PET-OMat-S (machine-learned potential) gives Sc3In2AlN6 (space group C2/m) ((001) biaxial strain, ε = +1.5%) an energy relative to the unstrained cell of 6.238 meV/atom and a mean in-plane stress, positive in tension of 5.645 GPa.

MACE-MPA-0 (machine-learned potential) gives CdAlGaS4 (space group I-4) ((110) plane strained biaxially by -3%, remaining dimensions unchanged) an energy relative to the unstrained cell of 13.82 meV/atom and a mean in-plane stress, positive in tension of -3.361 GPa.